Simulation summary

initially bare Si(100), with buckled dimers (p(2×2)), then modified (added H: 1.7 per nm²), recoil ejection of SiH from the surface, kick along the outward normal to the group SiH as a whole, which has 3 Si-Si bonds to the surface and whose Si lies 1.38 Å below the highest atom, 1.18 nm² cell at 0 K, one trajectory after a recoil of 9.505 eV
functional: r2SCAN molecular dynamics
max. SiH restoring force: 4.57 eV/Å
outward z-displacement of SiH at the point of maximum force: 1.06 Å
θ of ejected SiH (from the normal, on clearing the surface): 34 °
lateral kinetic energy of SiH as it clears the surface: 0.47 eV
kinetic energy of SiH in its center-of-mass frame as it clears the surface: 0.07 eV
lattice kinetic energy as the departing SiH clears the slab: 0.74 eV